Task: estimate the HSE result for O vacancy near the amorphous SiO₂/amorphous InGaZnO₄ interface (3.1 Å into the amorphous InGaZnO4 from interface 2, total charge 0, reaction: the O vacancy + H2 → 2 H on its cations) (remark: one path at one site in one model; an end point may not be fully relaxed; more than one step, with one saddle converged; the path dips below its start; the reactants have a lower arrangement; not checked against measurements).
Answer: forward activation energy 0.07 eV

Task: estimate the HSE result for an O vacancy near the interface of SiO₂ on polar 4H-SiC surfaces (0.4 Å into the amorphous SiO2 from interface 2, the C face, (000-1), of 4H-SiC against SiO2, total charge 0, reaction: Si-C + H2O → Si-OH + H-C) (remark: one path at one site in one model; not checked against measurements).
Answer: forward activation energy 0.19 eV, reverse barrier 3.04 eV and energy of reaction (final minus initial state) -2.85 eV

Q: What does HSE give for a Si dangling bond (back-bonded to two Ge and one O) near the HfO₂/SiO₂/Si₀.₇₅Ge₀.₂₅(001) interface with Si₀.₇₅Ge₀.₂₅ strained to Si (0.4 Å into the Si0.75Ge0.25 from interface 4, the lower (001) face of Si0.75Ge0.25 against SiO2, total charge +1, reaction: Si-H + H on an anion → bare Si + H2) (remark: one path at one site in one model; the reactants have a lower arrangement; this method missed its lab check)?
A: The forward activation energy is 0.88 eV and the energy of reaction (final minus initial state) is 0.30 eV.

Task: estimate the HISS result for an N vacancy near the interface of Si3N4 on Si(001) (0.1 Å into the Si from interface 1, total charge +1, reaction: among the atoms of the N vacancy + H2, a step that breaks H-H and forms Si-H and Si-H) (remark: one path at one site in one model; a more direct path may be much lower; not checked against measurements).
Answer: forward activation energy 0.37 eV and reverse barrier 2.53 eV

Q: What does r²SCAN+rVV10 give for a regular Zn-O bond near the interface of amorphous HfO2 on amorphous In3GaZn2O8 (0.9 Å into the amorphous HfO2 from interface 1, total charge 0, reaction: among the atoms of Zn-O + HF, a step that breaks O-H and Hf-O and forms Zn-O, O-Hf and O-H) (remark: one path at one site in one model; a more direct path may be much lower; more than one step, with one saddle converged; not checked against measurements)?
A: The forward activation energy is 1.16 eV and the reverse barrier is 1.71 eV.

Task: estimate the HISS result for an N dangling bond bonded to three Ga, close to the interface of Si₃N₄ on polar GaN faces (0.8 Å into the GaN from interface 2, the N face, (000-1), of GaN against Si3N4, total charge 0, reaction: N• + H2 → N-H + H) (remark: one path at one site in one model; the released atom ends up bonded, not free; the reactants have a lower arrangement; not checked against measurements).
Answer: forward activation energy 0.17 eV

Task: estimate the HISS result for Si_2O≡Si dangling bond near the Si(001)/SiO₂ interface (1.2 Å into the Si from interface 1, total charge 0, reaction: Si• + H2O → Si-OH + H) (remark: one path at one site in one model; the released atom ends up bonded, not free; an end point may not be fully relaxed; more than one step, with one saddle converged; the path dips below its start; not checked against measurements).
Answer: forward activation energy 0.71 eV

Q: What does HISS give for a Si dangling bond (backed by three O) near the interface of SiO2 on Si0.75Ge0.25(001) strained to Si (3.6 Å into the amorphous SiO2 from interface 2, total charge 0, reaction: Si-F + H2O → Si-OH + HF) (remark: one path at one site in one model; not checked against measurements)?
A: The forward activation energy is 1.40 eV.

Q: What does RPBE give for an N dangling bond with three Ga back bonds close to the interface of Al2O3 on (0001) GaN (1.1 Å into the GaN from interface 2, the N face, (000-1), of GaN against Al2O3, total charge 0, reaction: N-H → bare N + H on a nearby anion) (remark: one path at one site in one model; no saddle lies above both ends; not checked against measurements)?
A: The forward activation energy is 2.01 eV.

Q: What does HSE give for a Ge dangling bond (backed by three Ge) near the interface of HfO2 on Ge(001) (0.7 Å into the Ge from interface 2, the lower (001) face of Ge against HfO2, total charge 0, reaction: Ge• + H2 → Ge-H + H) (remark: one path at one site in one model; the released atom ends up bonded, not free; an end point may not be fully relaxed; may include a change elsewhere in the stack; more than one step, with one saddle converged; the path dips below its start; not checked against measurements)?
A: The forward activation energy is 0.80 eV.

Q: What does HISS give for O vacancy near the amorphous Al₂O₃/amorphous In₃GaZn₂O₈ interface (5.2 Å into the amorphous Al2O3 from interface 1, total charge +2, reaction: H in the O vacancy + H on a nearby anion → the vacancy + H2) (remark: one path at one site in one model; an end point may not be fully relaxed; may include a change elsewhere in the stack; the path dips below its start; not checked against measurements)?
A: The forward activation energy is 2.04 eV and the energy of reaction (final minus initial state) is 0.79 eV.

Task: estimate the r²SCAN result for an O vacancy near the interface of Al2O3 on Al0.25Ga0.75N(0001) (2.7 Å into the amorphous Al2O3 from interface 1, the Ga face, (0001), of Al0.25Ga0.75N against Al2O3, total charge +1, reaction: H in the O vacancy → the vacancy + H on a nearby anion) (remark: one path at one site in one model; not checked against measurements).
Answer: forward activation energy 2.40 eV, reverse barrier 0.21 eV and energy of reaction (final minus initial state) 2.20 eV

Q: What does RPBE give for an As dangling bond (backed by one As, one Ga and one In) near the interface of Al2O3 on As-terminated In0.5Ga0.5As(001) (1.3 Å into the In0.5Ga0.5As from interface 1, the upper As-terminated (001) face of In0.5Ga0.5As against Al2O3, total charge 0, reaction: As• + H2O → As-OH + H) (remark: one path at one site in one model; the released atom ends up bonded, not free; an end point may not be fully relaxed; more than one step, with one saddle converged; the path dips below its start; not checked against measurements)?
A: The forward activation energy is 1.35 eV.

Task: estimate the HISS result for an O vacancy near the interface of amorphous Al2O3 on amorphous InGa3Zn2O8 (1.9 Å into the amorphous Al2O3 from interface 2, total charge +2, reaction: H in the O vacancy + H on a nearby anion → the vacancy + H2) (remark: one path at one site in one model; not checked against measurements).
Answer: forward activation energy 1.19 eV, reverse barrier 0.61 eV and energy of reaction (final minus initial state) 0.58 eV

Task: estimate the HISS result for regular Hf-O bond near the a-HfO₂/a-InGaZnO₄ interface (1.5 Å into the amorphous HfO2 from interface 2, total charge 0, reaction: Hf-O + H2 → Hf-H + H-O) (remark: one path at one site in one model; an end point may not be fully relaxed; not checked against measurements).
Answer: forward activation energy 0.71 eV, reverse barrier 0.34 eV and energy of reaction (final minus initial state) 0.38 eV

Q: What does r²SCAN+rVV10 give for a dangling bond of N3≡Ga• type near the SiO₂ interface with both polar faces of GaN (0.7 Å into the GaN from interface 1, the Ga face, (0001), of GaN against SiO2, total charge 0, reaction: Ga-H + H2O → Ga-OH + H2) (remark: one path at one site in one model; an end point may not be fully relaxed; more than one step, with one saddle converged; not checked against measurements)?
A: The forward activation energy is 2.63 eV.

Task: estimate the HISS result for a regular O atom near the interface of HfO2/SiO2 on Si(001) (1.3 Å into the amorphous SiO2 from interface 4, the lower (001) face of Si against SiO2, total charge +1, reaction: H in a bond of the channel → H on the interface's O) (remark: one path at one site in one model; not checked against measurements).
Answer: forward activation energy 2.17 eV, reverse barrier 1.87 eV and energy of reaction (final minus initial state) 0.30 eV